DFT results

Ir₂Cu₂SO₅ (Cm)
functional: r²SCAN
remark: doubtful: the cell and its end members may not have kept one structure
energy of mixing from IrCuO3 and IrCuS3 in the C2/m structure: 45.86 meV/atom

Mn5Si3-type Y₅Si₃, Ca_{Y} (15-fold site), 5% Ca-doped
functional: r²SCAN
density of states within about 0.4 eV of the Fermi level: 0.558 states/eV per atom

Pt₂SnBi(112̄0) (P6̄m2), slab thickness = 4.2 Å
functional: HSE12s
remark: doubtful
density of states within about 0.2 eV of the Fermi level: 0.264 states/eV per atom

W₂Sn₂Te₃S₅ (P1)
functional: rVV10
remark: doubtful: the cells may differ in a second way, such as a distortion that only some of them made, so their differences needn't come from the stated change
density of states within about 0.4 eV of the Fermi level: 0.466 states/eV per atom
shear modulus (Hill average): 9.62 GPa
Young's modulus (Hill average): 25.85 GPa